ZrSe2O6 in P-3m1, -1.5% biaxial strain in the (0001) plane | HSE06+D3 (remark: doubtful: it relaxed to a cell whose proportions differ from the given one's by over 8%) | atomic volume 17.0 Å³ per atom
Lu2C2N4O in C2/c, (001)-plane biaxial strain: -1.5% | HSE06 | atomic volume 11.1 Å³ per atom
HfZr4Zn5 in P4/mmm | HSE06 (remark: without LO-TO splitting) | maximum zone-center phonon frequency (no LO-TO splitting) 199 cm^-1
Ba2Sc2O5 in P4/mmm, under an applied pressure of 9 GPa | MS2 | calculated E_gap 1.74 eV
oxammite (C2H10N2O5), under an applied pressure of 8 GPa | rVV10 | frequency of the lowest Γ-point optical mode (negative values denote imaginary frequencies) 67.06 cm^-1
Ni2TiO4 in Fd-3m | r²SCAN | calculated E_gap 1.95 eV
Sc3RuGa2Zn3 in P-62m | r²SCAN | ΔHf -0.48 eV/atom
AgTmSe2 in R-3m | SevenNet-l3i5 (machine-learned potential) (remark: doubtful: it relaxed to a cell whose proportions differ from the given one's by over 8%; without LO-TO splitting) | maximum zone-center phonon frequency (no LO-TO splitting) 163 cm^-1
NiTiO3 in R32, -3% biaxial strain in the (0001) plane | PBEsol (remark: not the ground state) | largest single-site spin moment (m_max) 1.475 μ_B | E_strain 17.86 meV atom⁻¹ | half-trace of the in-plane stress tensor (compression negative) -9.641 GPa [measured: unstrained NiTiO3 (trigonal, R-3): ordered moment 2.2 μB (for Ni, 4.2 K)]
Cs2LiCrF6 in P-3m1 | SevenNet-l3i5 (machine-learned potential) | bulk modulus K 21 GPa
TeS2 in P212121 | r2SCAN+D3(BJ) | bulk modulus K 15 GPa
Sr2CuO2Cl2 in I4/mmm | PBEsol | mean density of states in a window of roughly ±0.2 eV centred on EF 0.124 states/eV per atom
MnPb2 in I4/mcm | PBEsol (remark: not the ground state) | D_calc 11.60 g/cm³ | average nearest-neighbor distance ⟨dNN⟩ 2.890 Å | cell length a 6.935 Å | unit cell dimension c 5.586 Å | average nearest-neighbor distance at the 15-coordinate Pb site 3.374 Å
LaAlH6 in R-3m | HSE06 | calculated E_gap 1.04 eV
Ta2GaC MAX phase, under an applied pressure of 4 GPa | PBEsol | mean density of states in a window of roughly ±0.2 eV centred on EF 0.368 states/eV per atom
FeB2 in P6/mmm | SOGGA11 (remark: doubtful: it relaxed to a cell whose proportions differ from the given one's by over 8%) | net magnetic moment μ 0.82 μB/atom
SrV10O15 in Cmce, uniaxial [010] strain of +1% | r²SCAN (remark: doubtful) | frequency of the lowest Γ-point optical mode (negative values denote imaginary frequencies) 40.11 cm^-1
ZrRuMnAl in F-43m, uniaxial [001] strain of -0.8% | PBEsol | local orbital moment on the most magnetic species 0.067 μ_B | E_strain 0.511 meV atom⁻¹ | longitudinal stress in uniaxial tension (+) or compression (−) -1.361 GPa
Cs2SiF6 in Fm-3m, +1% biaxial strain in the (111) plane | HSE06 | calculated direct gap Eg,dir 9.032 eV | E_strain 0.303 meV atom⁻¹ | half-trace of the in-plane stress tensor (compression negative) 0.227 GPa
C16H12N2O8PtS4 in P-1, under an applied pressure of 6 GPa | rVV10 (remark: without LO-TO splitting) | maximum zone-center phonon frequency (no LO-TO splitting) 3198 cm^-1
Ta2Nb4As3N3 in Cm | PET-OMAD-S (machine-learned potential) | atomic volume 13.9 Å³ per atom
C8H6BrN in P-1 | GLLB-SC (remark: doubtful) | hole effective mass mh* harmonically averaged over directions 4.377 m_0
In2Ga4AlP7 in R3m, under an applied pressure of 4.5 GPa | HSE06 | volume change -4.991 %
Y3Pd2Ga7 in R-3m | PBEsol | atomic volume 17.9 Å³ per atom
FeTeMoO6 in P21212 | rVV10 (remark: not the ground state) | largest single-site spin moment (m_max) 3.438 μ_B
C5H5NO3 in Pnma, under an applied pressure of 1 GPa | rVV10 | calculated direct gap Eg,dir 3.617 eV
Si2CP4 in Aea2, shear strain of +1.8% between the [010] and [100] directions | HSE06 | average nearest-neighbor distance ⟨dNN⟩ 1.988 Å | shortest C–X distance (X in the first shell) 1.626 Å | longest C bond length in the first coordination shell 1.627 Å
CuAl2S3I in Cm | vdW-DF-C09 | hole effective mass mh* harmonically averaged over directions 1.111 m_0
Sr3Ni2O5 in Cmmm | LDA | mean density of states in a window of roughly ±0.2 eV centred on EF 0.755 states/eV per atom | near-EF spin polarization -34.12 % | largest single-site spin moment (m_max) 0.185 μ_B
Y2Ni2Zn in Immm, shear strain of +0.75% between the [100] and [010] directions | PBEsol | mean density of states in a window of roughly ±0.2 eV centred on EF 0.684 states/eV per atom | E_strain 0.168 meV atom⁻¹ | σ_shear 0.396 GPa
In4Al3N7 in R3m | PET-OMAD-S (machine-learned potential) | bulk modulus K 195 GPa
tetragonal TaRu, (100)-plane biaxial strain: +1% | LDA | mean density of states in a window of roughly ±0.2 eV centred on EF 1.004 states/eV per atom | mean magnitude of the group velocity on the Fermi surface 5.038 10⁵ m/s | E_strain 3.584 meV atom⁻¹ | half-trace of the in-plane stress tensor (compression negative) 3.901 GPa